Simulation summary

Within revPBE, the (11-20) surface of ordered CdSe0.5Te0.5 in #156 (6.8 Å film) is found to have a surface energy per unit area of 0.16 J m-2.

Within PET-OMat-S (machine-learned potential), the (110) surface of TiNbRu2 in P4/mmm (6.6 Å film) is found to have a surface energy per unit area of 2.28 J m-2.